compound; symmetry; theory; remark; mixing enthalpy with respect to Pm-3n Mo3Pt and Pm-3n Ta3Pt [meV/atom]
Ta3Mo3Pt2; R32; DFT-PBEsol; doubtful; -47.27